First-principles data

With PET-OMat-S (machine-learned potential), we obtain for Mn2 V1 in I4/mmm (remark: without LO-TO splitting) a highest Γ-point phonon frequency of 313 cm-1.
Calculations on KIF2 in P63/mmc (+3% biaxial strain in the (10-10) plane, other dimensions held) with PET-MAD-S 1.6 (machine-learned potential) (remark: without LO-TO splitting) yield a highest Γ-point phonon frequency of 469 cm-1.
With PBEsol, we obtain for Ag2CuAsSe4 in I-4 (remark: without LO-TO splitting) a highest Γ-point phonon frequency of 235 cm-1.
With PBEsol, we obtain for Al1 Ga1 Hf4 N2 in P-6m2 (remark: without LO-TO splitting) a highest Γ-point phonon frequency of 548 cm-1.